Computed values

1. Si(111) with a full layer of H, one on each top Si atom, etch step (*Si)SiH2F + HF(g) → *SiH + SiH2F2(g) (HF breaking the last Si-Si back bond), 1.15 nm² slab cell: r2SCAN+rVV10 (remark: this method missed its lab check on barriers) activation energy from the adsorbed state 1.35 eV, relative energy of the transition state, with the separated reactants as zero 1.05 eV, barrier for the reverse step, starting from the adsorbed products 2.47 eV
2. wurtzite GaN (space group P63mc), O on N's site next to Sn on Ga's site, charge 0, atom: O with 3 Ga at 1.89 to 1.91 Å, part of the defect: r2SCAN ΔSCF (remark: such values missed their lab check) O 1s binding energy minus that of oxygen substituting for nitrogen in charge state +1 -2.03 eV, initial-state O 1s binding-energy shift with respect to the O_N defect with charge +1 -2.10 eV, core-hole screening contribution to the O 1s binding-energy shift with respect to substitutional O_N with charge +1 0.07 eV
3. gas-phase reaction SiMe3Cl + H2O → SiMe2Cl(OH) + CH4: ωB97M-V//PBE0-D3(BJ) (remark: not checked against measurements; the barrier from the reactants' complex may be much higher) single-step enthalpy barrier at 298 K from separated reactants 181.5 kJ/mol, activation Gibbs energy ΔG‡ at 298 K and 1 bar for a single step, with separated reactants as the zero of energy 225 kJ/mol, activation Gibbs energy ΔG‡ at 500 K and 1 bar for a single step, with separated reactants as the zero of energy 256 kJ/mol, activation Gibbs energy ΔG‡ at 700 K and 1 bar for a single step, with separated reactants as the zero of energy 286 kJ/mol
4. gaseous Ir(EtCp)(CO)2: PBE0-D3(BJ) shortest center-to-ligand Ir-C distance 1.843 angstrom, longest iridium-carbon distance from centre to ligand 2.295 angstrom, IAO atomic charge at the Ir center 0.62 e, QTAIM charge on the central Ir 0.54 e